First-principles data

Calculations on ordered Ba0.75Sr0.25F2 (Pm-3m) with PET-MAD-S 1.6+D3(BJ) (machine-learned potential) yield a transverse wave speed cT in a polycrystalline solid of 2.511 km/s and an elastic Debye temperature θD of 314.6 K.
With PET-OMat-S (machine-learned potential), we obtain for Mg3Cd2BeZn2S8 (Cmm2) a transverse wave speed cT in a polycrystalline solid of 2.731 km/s and an elastic Debye temperature θD of 326.1 K.
With SevenNet-0 (machine-learned potential), we obtain for Li2Ga2SO3 (Pc) a transverse wave speed cT in a polycrystalline solid of 2.865 km/s and an elastic Debye temperature θD of 402.1 K.
With MACE-MPA-0+D3(BJ) (machine-learned potential), we obtain for Ba2Sn2Hf3ZrO12 (Cm) a transverse wave speed cT in a polycrystalline solid of 2.823 km/s and an elastic Debye temperature θD of 384.2 K.
Calculations on the Mg-Al compound MgAl7 (P-6m2) with MACE-MPA-0 (machine-learned potential) yield a transverse wave speed cT in a polycrystalline solid of 2.549 km/s and an elastic Debye temperature θD of 332.5 K.
With SevenNet-l3i5 (machine-learned potential), we obtain for MgZnAl4Se8 (F-43m) a transverse wave speed cT in a polycrystalline solid of 2.466 km/s and an elastic Debye temperature θD of 292.3 K.
With PET-OMat-S (machine-learned potential), we obtain for ZnIn2Te3Se (Cm) a transverse wave speed cT in a polycrystalline solid of 1.657 km/s and an elastic Debye temperature θD of 169.6 K.
With DFT (PBEsol), we obtain for Al3GaSb4 (P-43m) a transverse wave speed cT in a polycrystalline solid of 2.540 km/s and an elastic Debye temperature θD of 273.4 K.
Calculations on Ti4AlSi4Ge3 (C2) with PET-OMat-S (machine-learned potential) yield a transverse wave speed cT in a polycrystalline solid of 4.104 km/s and an elastic Debye temperature θD of 545.8 K.
With MACE-MPA-0 (machine-learned potential), we obtain for B2Nb2SO7 (Cm) a transverse wave speed cT in a polycrystalline solid of 3.759 km/s and an elastic Debye temperature θD of 563.4 K.
With SevenNet-l3i5 (machine-learned potential), we obtain for SnHfSi2O8 (P-1) a transverse wave speed cT in a polycrystalline solid of 4.260 km/s and an elastic Debye temperature θD of 651.0 K.
With PET-OMat-S (machine-learned potential), we obtain for Th2FeReB8 (thorium iron rhenium boride) (Amm2) a transverse wave speed cT in a polycrystalline solid of 4.058 km/s and an elastic Debye temperature θD of 602.6 K.
With PET-MAD-S 1.6 (machine-learned potential), we obtain for the Sc-Al-Ru compound Sc2AlRu3 (P-3m1) a transverse wave speed cT in a polycrystalline solid of 2.912 km/s and an elastic Debye temperature θD of 390.6 K.
With PET-OMat-S (machine-learned potential), we obtain for Hf4Zr2C5N (Cm) a transverse wave speed cT in a polycrystalline solid of 4.009 km/s and an elastic Debye temperature θD of 566.9 K.
Calculations on Cs3RbPt2Cl12 (cesium rubidium platinum chloride) (P-4m2) with MACE-MPA-0 (machine-learned potential) yield a transverse wave speed cT in a polycrystalline solid of 1.288 km/s and an elastic Debye temperature θD of 132.2 K.
With PET-MAD-S 1.6 (machine-learned potential), we obtain for Si6Sn3Ge2C (P3) a transverse wave speed cT in a polycrystalline solid of 3.352 km/s and an elastic Debye temperature θD of 397.6 K.